Calculated properties

* α-cristobalite SiO2(101) with 4.9 single silanols per nm², N atom (in Cl4H2NSi2; bonded to 2 H and Si; accepting an H bond from O, donating an H bond to O) of the adsorbed product of the step O-Si(SiCl3)Cl2* + NH3 → O-Si(SiCl3)Cl(NH2)* + HCl (earlier: Si2Cl6 binds at O-H and loses Cl as HCl; SiCl3 = trichlorosilyl), coverage 0.61 per nm²: r2SCAN+rVV10 (remark: the product may have lower forms) shortest bond length N-H 1.01 Å, longest bond length N-H 1.02 Å, bond length N-Si 1.72 Å, hydrogen-bond length from H to its acceptor (accepted from O) 1.86 Å, hydrogen-bond length from H to its acceptor (donated to O) 2.20 Å, height above the adsorbate-free surface's top heavy atom 1.4 Å
* (10-10) surface of AlN with one NH2 group bound to each outermost aluminum atom and one hydrogen atom to each outermost nitrogen atom, surface N atom (bonded to 2 H and Al, and to Al of the adsorbate; donating 2 H bonds to N; level with the adsorbate-free surface's top heavy atom) beside the adsorbed product of the step N-H* + AlEt3 → N-AlEt2* + C2H6, coverage 1.08 per nm²: r2SCAN+rVV10 (remark: the product may have lower forms) shortest bond length N-H 1.02 Å, longest bond length N-H 1.03 Å, bond length N-Al 1.88 Å, bond length N-Al (to the adsorbate) 1.96 Å, shortest hydrogen-bond length from H to its acceptor (donated to N) 2.15 Å
* aminated (001)-oriented monoclinic HfO2 with surface densities of 3.8 nm⁻² for bridging NH2 and 3.8 nm⁻² for bridging OH, N atom (bonded to 2 H and C, and to Hf of the surface; donating an H bond to O) of intact adsorbed aniline, coverage 0.95 per nm²: r2SCAN+rVV10 (remark: the surface is metastable, as it has a lower form) shortest bond length N-H 1.01 Å, longest bond length N-H 1.02 Å, bond length N-C 1.42 Å, bond length N-Hf (to the surface) 2.56 Å, hydrogen-bond length from H to its acceptor (donated to O) 2.05 Å, height above the adsorbate-free surface's top heavy atom 1.1 Å
* β-Si3N4(0001) termination carrying 6.0 NH2 + 6.0 NH per nm², N atom (in C2H11AlHfN3; bonded to 2 H and Hf; accepting an H bond from N) of the adsorbed product of the step Hf-N-H* + AlMe3 → Hf-N-AlMe2* + CH4 (earlier: HfCl4 binds at N-H and loses Cl as HCl, then NH3 replaces the grafted group's Cl with NH2, releasing HCl (three times)), coverage 0.67 per nm²: r2SCAN+rVV10 (remark: the product may have lower forms) shortest bond length N-H 1.01 Å, longest bond length N-H 1.02 Å, bond length N-Hf 2.16 Å, hydrogen-bond length from H to its acceptor (accepted from N) 2.03 Å, height above the adsorbate-free surface's top heavy atom 2.0 Å